initially bare InP(110), after adsorbing 1.4 Cl per nm², 1.47 nm² cell; r2SCAN+rVV10 (remark: from a provisional projection); mean ICOHP for Cl-P pairs where the added Cl binds to 1 P -6.17 eV; mean Cl-P bond order (ICOBI) for added Cl bonded to 1 P 0.89